Computed values

When Cd2Ge2As3P in #5 is calculated with the study of doping limits (r2SCAN+rVV10, against HSE06's band edges), the n-type doping limit below the conduction-band bottom is -0.37 eV, the p-type doping limit above the valence-band top is -0.25 eV and the higher doping limit is -0.25 eV.
When HfSe2Br2 in C2/m is calculated with the study of doping limits (r2SCAN+rVV10, against HSE06's band edges), the n-type doping limit below the conduction-band bottom is 0.24 eV and the p-type doping limit above the valence-band top is -0.55 eV.
When delafossite CuGaO2 is calculated with the study of doping limits (r2SCAN, against HSE06's band edges), the n-type doping limit below the conduction-band bottom is 0.636 eV and the p-type doping limit above the valence-band top is -0.70 eV.
When AgGaTe2 in I-42d is calculated with the study of doping limits (r2SCAN, against HSE06's band edges), the n-type doping limit below the conduction-band bottom is 0.319 eV and the p-type doping limit above the valence-band top is -0.31 eV.